Q: What does HSE06 give for O interstitial near the amorphous HfO2/amorphous In2O3 interface (1.7 Å into the amorphous HfO2 from interface 2, bonded to 2 In + 1 O at charge +2, bonded to 2 Hf + 1 In at charge -2, Fermi level at the VBM of amorphous In2O3, against O2 molecules) (remark: one site in one model; not converged with the cell's size; its depth differs with its charge; not checked against measurements)?
A: The formation energy (q = +2) is -2.21 eV.

Task: estimate the r²SCAN+rVV10//rev-vdW-DF2 result for AlH(CH3) adsorbed on Al-terminated Ni2Al3(10-11) (remark: the same calculation in rev-vdW-DF2 missed its lab check).
Answer: formation energy using bulk aluminum and the gas-phase CH4 molecule as references -0.32 eV

Q: What does optB88-vdW//rev-vdW-DF2 give for SiH2Cl adsorbed on Si-terminated tetragonal WSi2(112) precovered with 14.5 Si per nm² (1.24 nm² cell) (remark: the same calculation in rev-vdW-DF2 missed its lab check on clean surfaces; the surface itself rearranges; the search may have missed a lower arrangement of the layer)?
A: The ΔEf (vs. SiH4(g), HCl(g), H2(g)) is -2.20 eV and the E_ads − E_ads(clean surface), positive if weaker is -0.44 eV.

Task: estimate the HSE06 result for Ga-on-Si substitution near the SiO2/polar Al0.25Ga0.75N interfaces (1.2 Å into the amorphous SiO2 from interface 2, the N face, (000-1), of Al0.25Ga0.75N against SiO2, at a site bonded to 1 N + 3 O, Fermi level at the VBM of Al0.25Ga0.75N, against α-Ga and Si) (remark: one site in one model; a hybrid's energy for a metal is a doubtful reference; not checked against measurements).
Answer: formation energy (q = 0) 4.10 eV and formation energy (q = -1) 4.82 eV

Task: estimate the optB88-vdW//rev-vdW-DF2 result for CHN(CH)CH2CH2N on Co/Si-terminated CoSi2(110) (remark: the same calculation in rev-vdW-DF2 missed its lab check).
Answer: ΔEf (vs. CH4(g), NH3(g), H2(g)) 3.78 eV

Q: What does r²SCAN+rVV10//rev-vdW-DF2 give for the cyclo[CCCH2CH2CCH(O)CH2CH2] surface species on iridium (100) (remark: the same calculation in rev-vdW-DF2 missed its lab check)?
A: The ΔEf (vs. H2O(g), CH4(g), H2(g)) is 6.64 eV.

Q: What does RPBE//rev-vdW-DF2 give for CCCHC(C)O adsorbed on Al/Cu-terminated η2-CuAl(001) (axes b < c < a) (remark: the same calculation in rev-vdW-DF2 missed its lab check; the surface itself rearranges)?
A: The ΔEf (vs. CH4(g), H2O(g), H2(g)) is 8.95 eV.

Task: estimate the optB88-vdW//rev-vdW-DF2 result for Ti(CH3)Cl adsorbed on Si/Ti-terminated C54-TiSi2(131) (axes a < b < c) (remark: the same calculation in rev-vdW-DF2 missed its lab check).
Answer: E_form using solid Ti and CH4, HCl and H2 gases as references -3.17 eV

Q: What does HSE06 give for Sn substituting for Si close to the interface of SiO2 with the polar 4H-SiC surfaces (1.2 Å into the amorphous SiO2 from interface 2, the C face, (000-1), of 4H-SiC against SiO2, at a site bonded to 1 C + 3 O, Fermi level at the VBM of 4H-SiC, against grey Sn and Si) (remark: one site in one model; a hybrid's energy for a metal is a doubtful reference; not checked against measurements)?
A: The formation energy (q = 0) is 5.38 eV.

Q: What does rev-vdW-DF2 give for adsorbed NH2NH on Mo(110) with preadsorbed I at 6.2 atoms/nm² (simulation cell of 1.12 nm² in the surface plane) (remark: this method missed its lab check on clean surfaces)?
A: The E_f (vs. NH3(g), H2(g)) is 0.38 eV and the E_ads − E_ads(clean surface), positive if weaker is 0.76 eV.

Q: What does r²SCAN+rVV10//rev-vdW-DF2 give for SiHI2/Si-terminated NiSi2(111) with an Ni precoverage of 15.6 nm⁻² (simulation cell of 1.15 nm² in the surface plane) (remark: the same calculation in rev-vdW-DF2 missed its lab check on clean surfaces)?
A: The ΔEf (vs. HI(g), SiH4(g), H2(g)) is -4.49 eV and the E_ads − E_ads(clean surface), positive if weaker is -1.89 eV.

Task: estimate the r²SCAN result for V_O close to the interface of SiO2 with unstrained Si0.25Ge0.75(001) (in a-SiO2, 1.6 Å from interface 2, site bonded to 2 Si, EF at the Si0.25Ge0.75 VBM, referenced to molecular O2) (remark: one site in one model; not checked against measurements).
Answer: formation energy (q = +2) 8.31 eV, formation energy (q = +1) 7.95 eV and formation energy (q = 0) 5.34 eV

Task: estimate the RPBE//rev-vdW-DF2 result for the cyclo[CH2CH2CH2CH2CH2CH2CH2CH] surface species on platinum (111) (remark: the same calculation in rev-vdW-DF2 missed its lab check).
Answer: E_f (vs. CH4(g), H2(g)) 7.66 eV

Task: estimate the DD-PBE0 result for O interstitial in amorphous In2O3 (site where it relaxes to a peroxide ion at charge 0, O bonded to In (2.17, 2.46, 2.46 Å) and its partner O to In (2.12, 2.22 Å), EF at the conduction band bottom, against ½O2) (remark: a learned potential made the glass; not checked against measurements, and a related check on crystals missed; a single hole may be bound too weakly; one site in one model; may include the glass's own relaxation).
Answer: defect formation energy, q = -1 0.18 eV

Q: What does optB88-vdW//rev-vdW-DF2 give for CH3CH(CH3)NCH adsorbate on NiAl(100), Al-terminated (remark: the same calculation in rev-vdW-DF2 missed its lab check)?
A: The ΔEf (vs. CH4(g), NH3(g), H2(g)) is 1.43 eV.

Task: estimate the optB88-vdW//rev-vdW-DF2 result for adsorbed Al(CH3)I on the Al-terminated ZrAl3(110) slab in the D0₂₃ structure (remark: the same calculation in rev-vdW-DF2 missed its lab check; some starts fell apart, so it may be short-lived).
Answer: E_form using solid Al and CH4, HI and H2 gases as references -1.76 eV